Calculated properties

AuCuPtTi in I4̄m2 by GGA-PBEsol → ⟨vF⟩ 1.629 10⁵ m/s, Hill-averaged shear modulus GH 70.16 GPa, Hill-averaged Young's modulus 188.8 GPa, elastic tensor component C11 255.2 GPa, elastic tensor component C12 189.9 GPa, elastic tensor component C13 164.4 GPa
B2 CaPd by HISS (remark: doubtful) → ⟨vF⟩ 9.545 10⁵ m/s